Simulation summary

* Be4SeTe3 [P-4m2], at 2 GPa: r2SCAN lowest ω_opt(Γ) (< 0 if imaginary) 80.42 1/cm, direction-averaged lattice contribution to the thermal conductivity at room temperature 48.20 W m-1 K-1, κL perpendicular to c at room temperature 52.89 W m-1 K-1, lattice thermal conductivity parallel to c (300 K) 38.81 W m-1 K-1, Tr(κL)/3 at room temperature with zero isotopic mass variance 71.53 W m-1 K-1
* Ga3NiRh2 [P4/mmm, #123]: PBEsol bulk resistivity at room temperature 26.1 μΩ cm
* KCd2InSe4 [I-42m], +3% biaxial strain in the (001) plane, other dimensions held: PBEsol+D3(BJ) calculated lowest direct band-gap energy E_dir 0.339 eV
* LiK2AlCl6 [Fm-3m]: SevenNet-0 (machine-learned potential) volume 24.2 Å³/atom
* Na2Al2OSe3 [C2]: r2SCAN (remark: without LO-TO splitting) ω_max(Γ) 789 1/cm
* CrB-type SiSr [Cmcm, #63]: HSE06 density of states within about 0.2 eV of the Fermi energy 0.249 states/eV per atom
* Ag2PbTe4Zn [I-42m, #121]: PBEsol bulk elastic modulus 45 GPa
* ZnCd3Te3S [Cm]: B1WC calculated lowest direct band-gap energy E_dir 1.505 eV